compound	symmetry	system	method	remark	result
the reaction MoF5* + Si* → MoF4* + SiF* on Si-terminated tetragonal MoSi2(112) precovered with 16.9 Si per nm²	-	1.24 nm² cell	r2SCAN+rVV10//rev-vdW-DF2	the same calculation in rev-vdW-DF2 missed its lab check on clean surfaces' barriers; the layer has a lower arrangement that the search missed; the surface itself rearranges; the layer rearranges into a lower form than its reference; the clean surface was searched harder than the layer	energy of the transition state less that on the clean surface, both relative to the gas 0.91 eV
hydroxylated m-HfO2(-111) with 2.3 μ1-OH and 2.3 bridging OH per nm²	-	ordered monolayer of the silanetriol C8H20O3Si (O-H* + R-Si(OH)3 → O-Si(OH)2R* + H2O, R = octyl), Γ = 4.58 molecules nm⁻², 2/cell	rev-vdW-DF2	this kind of calculation missed its lab check; the silanes aren't cross-linked	monolayer thickness (from the uncoated surface's top atom to the molecules', not counting H) 11.0 Å
CoFe (equiatomic cobalt-iron)	Pm-3m	pure shear stress on the (110) plane in the [1-11] direction	r2SCAN	-	true shear stress (at 21% shear strain) 13.5 GPa; true shear stress (at 22.8% shear strain) 13.3 GPa; true shear stress (at 24.5% shear strain) 12.8 GPa
hafnon (hafnium(IV) silicate)	-	Cu substitutional on Si, chemical potentials referenced to the elemental phases	rev-vdW-DF2 with HSE06 band edges	not checked against measurements	formation energy with Fermi level in mid gap 8.10 eV; most stable charge with Fermi level in mid gap -2 e